With r2SCAN meta-GGA, we obtain for La2NiAu3Ge4 (#115) an average Bader volume of La of 22.0 Å^3, an average Bader volume of Ni of 15.5 Å^3, an average Bader volume of Au of 23.6 Å^3 and an average Bader volume of Ge of 17.9 Å^3.
Calculations on Y2Pt3GaGe4 (P-4m2) with r2SCAN meta-GGA yield a reflectivity (450 nm) of 50 %, a reflectivity (550 nm) of 49 %, a reflectivity (633 nm) of 50 % and a reflectivity (650 nm) of 50 %.
Calculations on Sr3CuSb2O9 (#12) with HSE06 hybrid DFT yield a calculated band gap E_g of 2.1 eV.
Calculations on CsBe2PuF8 (#5) with r2SCAN+U yield a saturation magnetization of 0.31 T.
Calculations on Mg2PdGa (#194) with r2SCAN meta-GGA yield an average QTAIM charge of Mg of 1.50 e, an average QTAIM charge of Pd of -2.61 e and an average QTAIM charge of Ga of -0.38 e.
Calculations on Au2InSb (R-3m) with r2SCAN meta-GGA yield an interband part of Im ε(ω) at a photon energy of 3 eV of 7.4 and an interband part of Im ε(ω) at a photon energy of 5 eV of 3.5.
Calculations on Bi25FeO39 (P1) with HSE06 hybrid DFT yield a calculated band gap with SOC of 3.11 eV.
Calculations on Cs3GeF7 (#127) with r2SCAN meta-GGA yield a V_zz at the Ge nucleus of 0.58 ×10²¹ V/m², an EFG asymmetry (Ge) of 0.94, a Ge quadrupolar coupling constant C_Q (absolute value) of 2.73 MHz and a max. NQR freq. (Ge) of 0.421 MHz.
Calculations on Zr6NbAl5 (#10) with r2SCAN meta-GGA yield an unscreened Drude plasma energy of 2.43 eV, a lowest of the three principal unscreened plasma energies of 2.27 eV, a lowest volume plasmon energy E_p of 16.20 eV, a negative of the ratio of the real to the imaginary part of the permittivity at 633 nm of 0.05, a solar absorptivity of the opaque material of 41 % and a visible transmittance T_vis at a film thickness of 10 nm of 20 %.
Calculations on BaPd4In6 (P-6m2) with r2SCAN meta-GGA yield a calculated band gap E_g of 0.0 eV.
With r2SCAN meta-GGA, we obtain for HfCu4Zn8 (I4/mmm) an interband part of Im ε(ω) at a photon energy of 3 eV of 14 and an interband part of Im ε(ω) at a photon energy of 5 eV of 7.2.
Calculations on CrMoSe2S2 (#187) with r2SCAN+rVV10 yield a VB1–VB2 splitting in the spin channel of the VBM of 0.16 eV.